Simulation summary

Crystal, System, Functional, Remark, Mean Born effective charge of Ag [e], Mean Born effective charge of Hf [e], Mean Born effective charge of Zr [e], Mean Born effective charge of O [e]
"tetragonal (P42/nmc) phase of Hf₀.₅Zr₀.₅O₂ doped with Ag on 6.25% of cation sites, with 4.69% of the O sites vacant for charge compensation", "zero external stress, random alloy modelled by one Hf₁₅Zr₁₅Ag₂O₆₁ SQS", r2SCAN+rVV10, "the tetragonal cell is distorted, and is tetragonal only on average", 1.33, 5.21, 5.32, -2.63